crystal	symmetry	system	method	surface energy γ [J m-2]
trigonal TcSn16Zr6CeO48	P3	(11-20) slab	r2SCAN meta-GGA	1.37